Computed values

Compound, Space group, Case, Method, Theoretical band gap [eV], observed
Ga5NPAs3, Cm, -, HSE06, 0.60, -
YCuSTe(010) slab, P21/c, 11.0 Å film, HSE06, 1.11, -
Ca2SnS4, Pbam, -, HSE06, 1.77, Ca2SnS4 (orthorhombic): band gap = 2.32 eV
Pt2NiAl4, R-3m, "(10-10) surface, 3.6 Å film", r2SCAN, 0.00, -
CoNiPt2, P-1, -, HSE06, 0.00, -
SnZnO2, P-1, "(001) surface, 22.2 Å film", HSE06, 2.42, -
Nb2CSe2, P-3m1, -, r2SCAN, 0.00, -
Re2SSeTe2, P-1, "2D form, 1 layer", HSE06+D3(BJ), 1.64, -
TlHClBr, Cm, "(010) surface, 10.0 Å film", HSE06, 4.52, -
YCo2AlC(100) slab, Cmcm, 5.7 Å film, HSE12s, 0.00, -
MgZn2F6, P-31m, -, HSE06, 6.99, -
WNi2(110) slab, Immm, 6.4 Å film, HISS, 0.00, -
In4TeSe2S, Pm, -, r2SCAN+D3(BJ), 0.88, -
Zr4RuRh(101) slab, P4/mmm, 6.2 Å film, HSE06, 0.00, -
YZrAs(100) slab, P4/nmm, 8.1 Å film, MS0, 0.00, -
SrAu3Sn2(110) slab, C2/m, 9.2 Å film, HISS, 0.00, -
RbAlS2(110) slab, Ama2, 13.1 Å film, HSE12+SOC, 4.01, -
AgSbS2(001) slab, P2/c, 10.8 Å film, LDA, 1.26, bulk AgSbS2 (phase not stated): band gap = 1.72 eV
MgNi5(100) slab, Cmmm, 10.7 Å film, HSE06, 0.00, -
MgPtNiAl(110) slab, F-43m, 12.8 Å film, r2SCAN+rVV10, 0.00, -
FeZn2, I41/amd, -, HSE06, 0.00, -
AsS2, C2, -, HSE06+D3, 2.73, -
Ta2Sn, I4/mmm, "(101) surface, 9.8 Å film", HSE06, 0.00, -
BaNiSi, -, "thin (001)-oriented layer, about 8 Å thick (on the ordered crystal's own axes), with Ga for the outermost Si", r2SCAN, 0.00, -
Ti3Pt2NiGe3(11-20) slab, P3m1, 6.2 Å film, LDA, 0.00, -
CaRuCoAs2(100) slab, I-4m2, 7.9 Å film, HSE12s, 0.00, -
Sc2PdCuAl4, Amm2, -, HSE06, 0.00, -
CaIn2Ga2(100) slab, I4/mmm, 6.8 Å film, HISS, 0.00, -
Zr3Ir2PdAl3, -, "(10-10) film, about 12 Å thick (on the ordered crystal's own axes), with Ti for the outermost Zr", r2SCAN, 0.00, -
SrTeO4(010) slab, P2/c, 12.1 Å film, HSE06, 3.88, -
V3N5, Cmcm, -, HSE06, 0.60, -
Ni2Se3S, C2/m, "sheet, 2 layers", r2SCAN+D3(BJ), 0.00, -